Calculated properties

Task: estimate the PBE0-D3(BJ)//ωB97X-D3(BJ) result for the gas-phase protolysis Ru(MeCp)2 + HCl → Ru(MeCp)Cl + MeCpH (MeCpH: 1-methylcyclopentadiene) (remark: the same calculation in ωB97M-V missed its lab check on activation energies; the saddle lies below the separated products).
Answer: activation enthalpy at 298 K relative to the separated reactants on the singlet surface 128.2 kJ mol⁻¹

Task: estimate the r²SCAN-D4//ωB97X-D3(BJ) result for the ligand-exchange pathway from RuOF4 + TiCl4 to RuOClF3 + TiCl3F in the gas phase (remark: not checked against measurements).
Answer: activation enthalpy at 298 K relative to the separated reactants on the singlet surface 1.1 kJ mol⁻¹

Q: What does PW6B95-D3(BJ)//ωB97X-D3(BJ) give for the gas-phase ligand exchange MoO2Cl2 + GeH4 → MoH(O)2Cl + GeH3Cl (remark: not checked against measurements)?
A: The activation enthalpy at 298 K relative to the separated reactants on the singlet surface is 115.2 kJ mol⁻¹.

Task: estimate the ωB97M-V//ωB97X-D3(BJ) result for the gas-phase silylation NiCl2 + SiHCl3 → Ni(SiCl3)Cl + HCl (remark: not checked against measurements).
Answer: ΔH‡(298 K) relative to separated reactants on the triplet surface 115.4 kJ mol⁻¹

Task: estimate the PW6B95-D3(BJ)//ωB97X-D3(BJ) result for the gas-phase abstraction IrCl(CO)3 + SiH3 → Ir(CO)3 + SiH3Cl (remark: the same calculation in ωB97M-V missed its lab check on activation energies; strong spin-orbit coupling is left out).
Answer: ΔH‡(298 K) relative to separated reactants on the doublet surface -65.6 kJ mol⁻¹

Task: estimate the PBE0-D3(BJ)//ωB97X-D3(BJ) result for the ligand-exchange pathway from Ti(CH3)Cl3 + SiH2I2 to TiCl3I + SiH2ICH3 in the gas phase (remark: not checked against measurements).
Answer: activation enthalpy at 298 K relative to the separated reactants on the singlet surface 88.3 kJ mol⁻¹

Task: estimate the ωB97M-V//ωB97X-D3(BJ) result for the protolytic elimination of HCl from ZrCl3I + HI to form ZrCl2I2 in the gas phase (remark: this method missed its lab check on activation energies).
Answer: activation enthalpy at 298 K relative to the separated reactants on the singlet surface 40.5 kJ mol⁻¹

Q: What does ωB97M-V//ωB97X-D3(BJ) give for the gas-phase protolysis Sc(Me-amd)Cp2 + N2H4 → Sc(Me-amd)(NH2NH)Cp + CpH (Me-amd: N,N'-dimethylacetamidinate) (remark: this method missed its lab check on activation energies)?
A: The activation enthalpy at 298 K relative to the separated reactants on the singlet surface is 92.1 kJ mol⁻¹.

Task: estimate the ωB97M-V//ωB97X-D3(BJ) result for the gas-phase protolysis Ni(CH2CHCH2)Cp + CH3CH(CH3)OH → Ni(CH3CH(CH3)O)Cp + CH3CHCH2 (remark: this method missed its lab check on activation energies; spin-contaminated).
Answer: activation enthalpy at 298 K relative to the separated reactants on the singlet surface 68.8 kJ mol⁻¹

Task: estimate the CCSD(T)//ωB97X-D3(BJ) result for the abstraction Pt(CH3)2(CO)2(g) + OH(g) → Pt(CH2)(CH3)(CO)2(g) + H2O(g) (remark: the same calculation in ωB97M-V missed its lab check on activation energies; its basis overbinds saddles with such heavy atoms, so the barrier is probably too low).
Answer: ΔH‡(298 K) relative to separated reactants on the doublet surface 0.0 kJ mol⁻¹

Task: estimate the PW6B95-D3(BJ)//ωB97X-D3(BJ) result for the gas-phase ligand exchange SiH(CH3)2(N(CH3)2) + BH3 → SiH2(CH3)(N(CH3)2) + BH2CH3 (remark: not checked against measurements).
Answer: activation enthalpy at 298 K relative to the separated reactants on the singlet surface 23.8 kJ mol⁻¹

Q: What does PW6B95-D3(BJ)//ωB97X-D3(BJ) give for the gas-phase protolysis SiClF2CH3 + HF → SiClF3 + CH4 (remark: the same calculation in ωB97M-V missed its lab check on activation energies)?
A: The activation enthalpy at 298 K relative to the separated reactants on the singlet surface is 145.1 kJ mol⁻¹.